BaSrZn2O4 [Amm2] / mBJ / mean electron mass: 0.45 electron masses
MgPb₂S₂Se [P3m1, #156], Cl substituting for Se (Cl_Se), substituted fraction x = 1/4 / HSE12s / calculated widest gap near the Fermi level: 0.432 eV / calculated gap between filled and empty levels: 0.000 eV / net spin moment of the cell: 1 μB / largest spin moment on one atom: 0.054 μB
intermetallic Pt₂Pd₈Sn [P-1, #2], neutral Sn on the Pt site (Sn_Pt), vs. pure elements, 33 atoms/cell / DFT-r2SCAN / defect formation energy: -1.85 eV
SnPtS3Te [P3m1], Br substituting for S (site 2 of 3), 1 in 12 / revTPSS (remark: doubtful: it includes the strain energy of another functional's geometry) / substitution energy: 0.85 eV
SnGe₁₁ (tin germanide) [Pm, #6], neutral vacancy on the Ge sublattice (V_Ge) (site 2 of 11), supercell of 24 atoms / DFT-r2SCAN (remark: doubtful: a label or description may not fit the structure that was computed) / density of states within about 0.4 eV of the Fermi level: 0.159 states/eV per atom
Cs3PdH5 [P4/mbm] / r2SCAN+rVV10 / calculated widest gap near the Fermi level: 2.472 eV / calculated gap between filled and empty levels: 2.472 eV
Ir2NiCu2Al3 [Cmm2], neutral H interstitial, 32-atom cell, from the pure elements / r2SCAN+rVV10 / defect formation energy: 0.49 eV
Hf₄FeSi (hafnium iron silicide) [P4/mcc, #124], (110) face, 9.0 Å thick film / mBEEF (remark: doubtful: it includes the strain energy of another functional's geometry) / surface energy: 1.77 J/m²
Cs2HfF4Cl2 [C2/m], neutral F vacancy, 36-atom cell / DFT-HSE06 / calculated widest gap near the Fermi level: 4.847 eV / calculated gap between filled and empty levels: 1.624 eV / net spin moment of the cell: 1 μB
AgCd₂AlTe₄ (silver cadmium aluminum telluride) [I-42m, #121] / M11 / calculated band gap: 6.00 eV
CeCoSb2 [P4/nmm] / DFT-PBEsol / energy of formation: -0.64 eV per atom
V₆Ga₂C (vanadium gallium carbide) [I4/mmm, #139], (101) face, 4.4 Å thick film / DFT-PBEsol / surface energy: 2.38 J/m²
L21 DyAu₂In / DFT-r2SCAN / net moment: 1.22 μB per atom
Pd8Ga2Ge [Immm], (010) surface, 10.5 Å film / DFT-HSE06 / calculated band gap: 0.00 eV
Sc8As3SeS4 [R-3m], Sn substituting for As, 1 in 6 / PET-OMat-S (machine-learned potential) / substitution energy: 2.11 eV
In₂Ga₃AlAs₆ (indium gallium aluminum arsenide) [P2, #3], Mg substituting for Ga (Mg_Ga) (site 1 of 2), substituted fraction x = 1/6 / PET-OMat-S (machine-learned potential) / substitution energy: 0.06 eV
hexagonal Y₂O₃ [P-3m1, #164], H substituting for O (H_O) (6-fold site), x_H = 5.56% / DFT-r2SCAN / lattice constant a: 3.691 Å / lattice constant c: 5.779 Å / mean distance from the doped site to its 6 nearest neighbours: 2.680 Å / change in volume per atom: 0.775 %
cubic antiperovskite Ca₃GeO, As substituting for Ge (As_Ge), substituted fraction x = 1/8 / DFT-r2SCAN (remark: doubtful) / substitution energy: -0.77 eV
Y₄SiGeTe₂ [P2/m, #10], As substituting for Te (As_Te) (site 1 of 2), substituted fraction x = 1/8 / PET-OMAD-S (machine-learned potential) / substitution energy: 0.63 eV
TiNbCSn [P-6m2, #187], Pb substituting for Sn (Pb_Sn) (next to 6 Nb and 6 Sn), substituted fraction x = 1/8 / DFT-PBEsol / density of states within about 0.4 eV of the Fermi level: 0.527 states/eV per atom
Y4CuIn [P21/m], (010) surface, 10.4 Å film / DFT-HSE06 / calculated band gap: 0.00 eV
TaWMo [Fmm2], (100) surface, 7.9 Å film / rev-vdW-DF2 / density of states within about 0.2 eV of the Fermi level: 0.995 states/eV per atom
Ba3Sr4 [I4/mmm] / DFT-HSE06 / density of states within about 0.2 eV of the Fermi level: 1.195 states/eV per atom
Y₈Sb₃PTe₄ [R-3m, #166], neutral vacancy on the Y sublattice (V_Y) (next to 3 Sb and 3 Te), vs. pure elements, 32 atoms/cell / r2SCAN+SOC (remark: doubtful: it includes the strain energy of another functional's geometry) / defect formation energy: 1.85 eV
(001)-oriented intermetallic CaMgAuAl surface [C2/m, #12], 15.1 Å thick film / DFT-r2SCAN / surface energy: 1.00 J/m²
MnCo5Zn2 [I4/mmm], (100) surface, 6.0 Å film / DFT-r2SCAN / surface energy: 2.05 J/m²
Ta2VO6 [C2/m], (010) surface, 3.7 Å film / rev-vdW-DF2+U+SOC / ionization potential: 4.86 eV
LaAuS2 [Pbcm], neutral Cu interstitial, 32-atom cell, from the pure elements / DFT-r2SCAN / defect formation energy: 1.56 eV
Cs₂LiCrBr₆ (cesium lithium chromium bromide) [P-3m1, #164], (10-10) face, 12.9 Å thick film / DFT-HSE06 / largest spin moment on one atom: 2.964 μB
PtPdGe₄ (platinum palladium germanide) [R-3m, #166], Ag substituting for Pt (Ag_Pt), substituted fraction x = 1/4 / DFT-PBEsol / density of states within about 0.4 eV of the Fermi level: 0.441 states/eV per atom
Ir2In3, (0001) film, about 11 Å thick, with Zn for the outermost In / v2-sregTM / density of states within about 0.2 eV of the Fermi level: 0.450 states/eV per atom
WHfTe₂S₂ [Cm, #8] / DFT-HSE06 (remark: doubtful: it includes the strain energy of another functional's geometry) / energy of formation: -0.70 eV per atom